underdense amorphous InGaZnO4 of density 4.75 g/cm³, O atom (bonded to 2 In and 1 Ga; 3.40 Å from the defect) at an O vacancy (charge 0; the missing O was bonded to 3 In; nearest metals In at 1.7 Å, In at 1.9 Å, In at 2.0 Å, Zn at 3.1 Å and Zn at 3.4 Å) by DFT (r2SCAN) (remark: such values missed their lab check; a learned potential made the glass) => ¹⁷O NMR quadrupolar coupling parameter C_Q 3.39 MHz, quadrupole asymmetry parameter η 0.46